formula & system & method & remark & mean abs(C_Q) of ¹⁷O bonded to 2 In and 1 Zn (3 sites) [MHz] & size of the quadrupole coupling C_Q of ¹⁷O (mean over the 4 sites where it's bonded to 1 In, 1 Ga and 1 Zn) [MHz] & mean abs(C_Q) of ¹⁷O bonded to 1 In and 3 Zn (3 sites) [MHz] \\
\hline
InGaZnO4 in a low-density amorphous state at 4.75 g/cm³ & O atom (of those within 4 Å) whose 1s level changes most at an O vacancy holding one H (charge +1) & LAK on r2SCAN geometries & such values missed their lab check; a learned potential made the glass; some sites include a lasting rearrangement of the glass & 5.27 & 4.27 & 2.05 \\